## monoclinic SnHg2Zn3S6 (space group C2)
HSE06 hybrid DFT results
calculated energy band gap: 0.00 eV

## rhombohedral NiHgF6 (space group R-3)
TASK results
remark: doubtful
hole effective mass m_h* harmonically averaged over directions: 3.534 m_e

## tetragonal MgPtAu6 (space group I4/mmm)
GGA-PBEsol results
elastic stiffness constant C33: 188.3 GPa
elastic stiffness constant C44: 36.44 GPa
Poisson's ratio from the Hill-averaged bulk and shear moduli: 0.416
longitudinal sound velocity v_l (polycrystalline): 3.418 km/s
transverse wave speed c_T in a polycrystalline solid: 1.294 km/s
Θ_D (elastic): 171.3 K

## tetragonal PdIn2Br4Cl2 (space group I4/mmm), -1% strain applied along the [001] axis
GGA-PBEsol results
strain energy E_s: 0.139 meV atom⁻¹
longitudinal stress in uniaxial tension (+) or compression (−): -0.124 GPa

## monoclinic C6H9N3S2 (space group P21), -1.5% (001) biaxial strain
HSE06+D3(BJ) results
remark: doubtful: the cell isn't fully relaxed
calculated smallest direct gap: 2.708 eV
hole effective mass m_h* harmonically averaged over directions: 2.219 m_e
strain energy E_s: 0.268 meV atom⁻¹
average in-plane normal stress (+ tensile, − compressive): -0.247 GPa

## orthorhombic Pt4Ni2Pd3 (space group Immm)
DFT-LDA results
D(E) averaged from about 0.2 eV below to about 0.2 eV above E_F: 1.772 states/eV per atom
spin polarization around the Fermi energy: -41.62 %
largest single-site spin moment (m_max): 0.760 Bohr magnetons

## reidite (ZrSiO4) (space group I41/a)
MS-PBEl results
calculated energy band gap: 4.59 eV
experiment: ZrSiO4 (phase not stated): band gap = 6.5 eV

## Ag2Rh5 (space group I4/mmm)
r2SCAN meta-GGA results
heat of formation: 0.09 eV atom⁻¹